First-principles data

Compound & Symmetry & Method & Electronic DOS in a window of about ±0.2 eV centered on the Fermi energy [states/eV per atom] \\
\hline
ordered Sn$_{0.5}$Ge$_{0.25}$Si$_{0.25}$ & R3m & DFT-r2SCAN & 0.143 \\